First-principles data

Q: What does HSE06 (relaxed in HSE06) give for the F dopant at the O site of amorphous Ga-Zn-O with cation ratio Ga:Zn = 1:2 (parent site O, CN = 3: Ga (1.82 Å), Zn (1.92 Å), Zn (1.99 Å)) (remark: a learned potential made the glass; not checked against measurements; one site in one model)?
A: The Fermi level, counted upwards from the conduction band minimum, at which the ion takes two electrons and parts into a neutral O vacancy and a distant ion (charge +1) is 0.26 eV.

Q: What does LAK with a full core hole on r2SCAN geometries give for an O atom (neighbours Ga at 1.82 Å (which has 4 O), Zn at 1.95 Å (4 O), Ga at 2.01 Å (4 O); 2.88 Å from the defect) at an O vacancy (charge 0; the missing O was bonded to 3 Ga; nearest metals Ga at 1.5 Å, Ga at 1.5 Å, Ga at 2.0 Å, Ga at 3.2 Å and Zn at 3.3 Å) in amorphous Ga-Zn oxide (Ga:Zn = 5:1) (1 eV broadening, energy scale calibrated to ZnO's measured peak) (remark: not checked against measurements; a learned potential made the glass)?
A: The O K-edge absorption cross section at the 1st of 2 peaks is 1.31 Mb and the O K-edge absorption cross section at the 2nd of 2 peaks is 0.62 Mb.

Task: estimate the DFT-r2SCAN result for an Al atom (bonded to 4 O at 1.75 to 1.82 Å; 3.1 Å into the amorphous Al2O3 from the electrode's outer plane) in a stack of metal-insulator-metal structure with Mo(110) electrodes and an amorphous Al2O3 dielectric (remark: one small model of the interface; the stack has a lower, rebuilt form).
Answer: topological (Bader) charge of Al in the ground state 2.59 e and electron gain on the core-hole atom in bands within about 1 eV of the Fermi level 0.00

Q: What does DFT-r2SCAN give for an O atom (bonded to 1 In, 1 Ga and 1 Zn; 3.33 Å from the defect) at an O vacancy holding one H (charge -1; as H on metal; the missing O was bonded to 1 In, 2 Ga and 1 Zn; nearest metals Ga at 1.8 Å, Ga at 2.2 Å, In at 2.5 Å, Ga at 3.0 Å and Zn at 3.2 Å) in amorphous In-Ga-Zn oxide (In:Ga:Zn = 3:2:1) (remark: not checked against measurements; a learned potential made the glass; it may ionize in a larger cell; metals trap two of the electrons, and in HSE06 such forms are almost never as stable as charge +1; includes a lasting rearrangement of the glass; without the cell's charged background, about 0.2 eV higher per unit of positive charge; with the core hole its sign may differ)?
A: The initial-state ΔBE(O 1s) vs. the O mean in the defect-free film is -0.39 eV and the O 1s binding energy shift without final-state effects, relative to the same atom in the absence of the defect is -0.02 eV.

Task: estimate the ωB97X-D3(BJ) result for the gas-phase abstraction MoHCp(CO)3 + O → MoCp(CO)3 + OH.
Answer: partial atomic charge (Hirshfeld) on Mo in product 1 0.32 e, length of the newly formed O–H bond in the second product 0.98 angstrom, Mayer bond order of the new O-H bond in the second product 0.99 and Hirshfeld charge at the O center of the second product -0.17 e

Task: estimate the HSE06 ΔSCF on r2SCAN+rVV10 geometries result for an O atom (in C4H13AlNO; bonded to H and Al; accepting an H bond from O) of the adsorbed product of the step O-AlH2(NEtMe2)* + H2O → O-AlH(OH)(NEtMe2)* + H2 (earlier: AlH3(NEtMe2) binds at O-H and loses H as H2) on hydroxylated α-Al2O3(0001), with 15.3 bridging OH per nm² (coverage 0.73 per nm²) (remark: not checked against measurements; the product may have lower forms).
Answer: O 1s XPS peak shift in binding energy, referenced to O with 2 bonded H neighbours in H2O vapour -5.13 eV

Task: estimate the LDA on PBEsol geometries result for random substitution of scandium by titanium in Al-Sc compound Al3Sc [Pm-3m, cubic] (12.0 defects per 100 lattice sites, i.e. 48% of the Sc sublattice).
Answer: N(E_F) 0.37 states/(eV atom)

Task: estimate the HSE06 on r2SCAN geometries result for an In atom (bonded to 6 O at 2.06 to 2.24 Å) in non-crystalline In–Ga–Zn oxide with [In]:[Ga]:[Zn] = 4:1:1 (sample 6, generated by quenching, no defect introduced) (remark: such values missed their lab check, which had only other elements; a learned potential made the glass).
Answer: ¹¹⁵In nuclear quadrupole coupling constant (C_Q) -194 MHz

Task: estimate the r2SCAN+rVV10 result for a Ta adatom on bare GaN(10-10) (remark: the adatom is metastable, as it's lower once it enters or rearranges the surface).
Answer: d(ad–N), shortest, most stable site 1.92 angstrom, h_ad at the global-minimum site (zero at the clean surface's outermost atom) 1.23 angstrom, Bader charge at the lowest-energy site 1.57 e and absolute Hirshfeld spin moment of the adatom at its most stable site 0.87 μB

Q: What does DFT-PBEsol give for the band of the O-H stretch of hydrogen-bonded OH bonded to two Hf (the lower in wavenumber of 2 such; one mode per cell) at the reacting site after the step O-H* + O-Hf(OH)3* → (O)2Hf(OH)2* + H2O (earlier: HfCl4 binds at O-H and loses Cl as HCl, then H2O replaces the grafted group's Cl with OH, releasing HCl (three times)) on OH-covered monoclinic HfO2(-111) (2.3 terminal OH nm⁻², 2.3 bridging OH nm⁻²) (1.3 nm² surface cell) (remark: not checked against measurements; the product may have lower forms)?
A: The infrared band strength per cell for out-of-plane polarisation is 36 km/mol.

Q: What does r2SCAN+rVV10 give for the ligand transfer F* + SiH2Cl2 → Cl* + SiH2FCl, which hands Cl to a top Li atom (originally bonded to 5 F) on LiF(100) (1.18 nm² cell) (remark: this method missed its lab check on barriers; a higher saddle may lie on the way; a lower path may exist; the saddle may be that of another motion)?
A: The activation barrier relative to the adsorbed state is 1.05 eV, the transition-state energy relative to the separated reactants is 0.70 eV, the reverse activation energy from the adsorbed products is 1.29 eV and the effective activation energy E_a,eff (largest uphill climb from any state to a later one, desorption included) is 1.05 eV.

Task: estimate the PBE0-D3(BJ) on r2SCAN+rVV10 geometries result for the reaction Si-H + HBr → Si-Br + H2 of one molecule with one Si-H bond in hydrogenated amorphous SiC with 42 atomic percent hydrogen (simulated as Si40C44H60) (one site selected for low final-state energy, d(Si–H) = 1.49 Å, attacked Si with 1 H and 3 C neighbors, leaving H with 1 Si) (remark: the same calculation in r2SCAN+rVV10 missed its lab check on reaction energies; the glass is a bond-switching model).
Answer: overall reaction energy from the separated molecule and glass to the reacted glass and gaseous by-product (negative if exothermic) -1.11 eV